When a 2D form of PtSe2 (biaxially strained in plane by +2.4%) is calculated with HSE06 hybrid DFT, the calculated E_g (direct) is 1.813 eV.

When NbHfSi2 (R-3m, #166) is calculated with r2SCAN meta-GGA, the E_f is -0.4 eV per atom.

When Sn2CaPbO6 (P4/mmm, #123) is calculated with PBEsol+U, the calculated band-gap energy is 1.3 eV.

We ran rigid-ion Morse (force field) on MgZnO2 (P-4m2) (-0.5% biaxial strain in the (001) plane) and found that its average volume per atom is 12 Å³/atom.

We ran DFT (PBEsol) on AgAlO2 (Pna21) (+1.2% biaxial strain in the (010) plane) (remark: doubtful) and found that its static dielectric constant is 10.

We ran PET-OMat-S (machine-learned potential) on AlOs2W (Fm-3m, #225) and found that its G_H is 62.26 GPa, its VRH Young's modulus is 173.7 GPa, its elastic modulus C11 is 308.2 GPa, its elastic modulus C12 is 259.3 GPa, its elastic modulus C44 is 114.1 GPa and its Poisson's ratio (Voigt–Reuss–Hill average) is 0.395.

When CaF2 (Fm-3m, #225) (shear strain of +2.25% between the [001] and [110] directions) is calculated with DFT (PBEsol) (remark: doubtful), the reciprocal of the direction-averaged inverse hole effective mass is 1.903 m0.

When InGa4YN6 (P3m1) is calculated with DFT (PBEsol), the calculated E_g (direct) is 0.756 eV.